Task: estimate the HSE06 hybrid DFT result for the (001) surface plane of CsMnF₄ [P4/n] (outermost layer a half-occupied layer of Cs, subsurface Cs, from the bulk band edges).
Answer: electron affinity 2.19 eV

Task: estimate the HSE06 hybrid DFT result for the (32̄1̄2) surface plane of Sr₆YGa(BO₃)₆ [R3̄] (outermost layer O, subsurface O and 2 O, from the bulk band edges).
Answer: electron affinity 0.59 eV

Task: estimate the r²SCAN+rVV10 result for the (130) surface plane of Rb₂MnTe₂ [Ibam] (outermost layer Rb, subsurface a half-occupied layer of Te and RbTe, from the bulk band edges).
Answer: electron affinity 0.76 eV

Q: What does HSE06 hybrid DFT give for the (103) surface of Ba2Zn3As2O2 [I4/mmm] (ending in BaZn over As, from the bulk band edges)?
A: The electron affinity is 2.12 eV.

Q: What does HSE06 hybrid DFT give for the (001) surface plane of SnVO(PO₄) [P1̄] (outermost layer a half-occupied layer of SnO, subsurface O, from the bulk band edges)?
A: The electron affinity is 3.27 eV.

Q: What does r²SCAN+rVV10 give for the (110) surface plane of ordered AgIn₀.₅Ga₀.₅Te₂ [I4̄] (outermost layer Te, subsurface AgIn, from the bulk band edges)?
A: The electron affinity is 4.48 eV.

Q: What does r2SCAN meta-GGA give for the (001) surface plane of CaSiP₂ [I4̄2d] (outermost layer a half-occupied layer of P, subsurface CaSi, from the bulk band edges)?
A: The electron affinity is 3.20 eV.

Q: What does HSE06 hybrid DFT give for the (011) surface plane of Ba₂Bi₂O₅ [P2₁/c] (outermost layer Bi, subsurface O, from the bulk band edges)?
A: The electron affinity is 1.54 eV.

Task: estimate the r²SCAN+rVV10 result for the (001) surface plane of Pb₃SnTe₄ [P4/mmm] (outermost layer SnTe, subsurface PbTe, from the bulk band edges).
Answer: electron affinity 3.94 eV

Q: What does r2SCAN meta-GGA give for the (001) surface plane of ordered In₁.₇₅Ga₀.₂₅O₃ [C2/c] (outermost layer In, subsurface In₂O₆, from the bulk band edges)?
A: The electron affinity is 4.46 eV.

Q: What does HSE06 hybrid DFT give for the (310) surface plane of Zn₃BeS₄ [P4̄3m] (outermost layer Zn (out of Zn₂S₂), subsurface S, Zn₂S (out of Zn₂S₂), S, Be (out of ZnBe) and S, from the bulk band edges)?
A: The electron affinity is 2.08 eV.

Task: estimate the HSE06 hybrid DFT result for the (011) surface plane of La₂Ni₂O₅ [C2/c] (outermost layer O, subsurface 2 O, from the bulk band edges).
Answer: electron affinity 2.41 eV